YMoO₄ (I4₁/amd, tetragonal) | r2SCAN+rVV10 | density of states within about 0.4 eV of the Fermi energy 0.329 states/eV per atom | electron spin polarization in an energy window around E_F 94.62 % | largest local spin magnetic moment μ_spin 0.505 μB
Sc₃GaAl₄N₈ (Cm, monoclinic) | HSE | calculated widest gap in the density of states around E_F 4.401 eV | calculated ε(lowest unoccupied) − ε(highest occupied) 4.401 eV
Cr₂TeO₆ (P4₂/mnm, tetragonal), (001) face, film thickness 13.7 Å | r²SCAN | largest local spin magnetic moment μ_spin 2.572 μB
Ba₂SrS₃ (P-3m1, trigonal), (10-10) face, film thickness 3.8 Å | HSE | average nearest-neighbor distance ⟨d_NN⟩ 2.822 Å | film thickness measured between the outermost atomic centers 3.010 Å | minimum interatomic distance 2.747 Å
GeC (P3m1, trigonal), B at the Ge position (site 5 of 5), on 1 of 15 sublattice sites | PET-OMAD-S+D3(BJ) (machine-learned potential) | substitution energy 0.86 eV
ordered Hf₀.₂Zr₀.₈C (I4/mmm, tetragonal), (110) face, film thickness 7.0 Å | HSE (remark: doubtful: it includes the strain energy of another functional's geometry) | surface energy 1.77 J/m²
La₂Zn₂SiGe (C222₁, orthorhombic) | HSE | ΔE_f -0.71 eV per atom
Sc5Si3 (P63/mcm), Bi substituting for Si, 1 in 12 | r²SCAN | cell parameter a 7.945 Å | lattice constant c 5.855 Å | ⟨d⟩ from the doped site to its 11 NNs 3.075 Å | lattice volume change on a per-atom basis 1.855 %